Simulation summary

Q: What does r2SCAN+rVV10 give for Mo4Te5Se3 (R3m, #160)?
A: The formation energy is -0.45 eV per atom.

Task: estimate the r2SCAN+U, by a search for non-collinear orders result for MnSnGeO6 (P312, #149).
Answer: net moment with spins free to turn 0.00 μB per formula unit

Q: What does r2SCAN give for CaAlAsO4 (Ccc2, #37)?
A: The bulk modulus is 77 GPa.

Task: estimate the r2SCAN result for Ga6N5 (P3m1, #156).
Answer: formation energy -0.49 eV per atom

Q: What does linear response in r2SCAN give for Nb2CuZn5 (P4/mmm, #123)?
A: The electron-phonon coupling λ is 0.35.

Task: estimate the r2SCAN result for Cu2PdTe3 (P63/mmc, #194).
Answer: volume 21.0 Å³ per atom

Q: What does r2SCAN give for LiPd4O5 (P42/m, #84)?
A: The volume is 11.9 Å³ per atom.

Q: What does Boltzmann equation in the hybrid HSE06 give for chalcopyrite ZnSnN2 (temperature: 300)?
A: The mean lattice thermal conductivity at 300 K by the Boltzmann equation in HSE06 is 47.33 W/(m K), the lattice thermal conductivity in its worst direction at 300 K by the Boltzmann equation in HSE06 is 45.02 W/(m K), the ratio of the best direction's lattice thermal conductivity to the worst's at 300 K by the Boltzmann equation in HSE06 is 1.15, the mean width of the phonons, as a share of their frequency, at 300 K by the Boltzmann equation in HSE06 is 0.41 % and the share of the lattice thermal conductivity that is tunnelling between modes at 300 K by the Boltzmann equation in HSE06 is 0.85 %.